Crystal  Space group  Theory  Formation energy [eV per atom]
CaY12Zr2MoO24  P-1  r2SCAN  -3.63
Li2AgNbSi4O12  P21  r2SCAN  -2.68
Ca2CdF6  P-62m  r²SCAN+rVV10  -3.67
Sn5Sb2Te2  P-3m1  r²SCAN+rVV10  -0.12